DFT results

| formula | symmetry | system | theory | result |
|---|---|---|---|---|
| MoZrSe$_{4}$ | P$\bar{6}$m2 | - | rev-vdW-DF2 | average volume per atom 23 Å^3/atom |
| PdBr$_{2}$ (palladium(II) bromide) | - | freestanding sheet, with the lattice vectors of NiBr$_{2}$ | DFT (PBEsol) | mean nearest-neighbour distance 2.590 angstrom; distance between the outermost atomic planes 3.082 angstrom; average Pd-site bond length (6 nearest neighbors) 2.590 angstrom |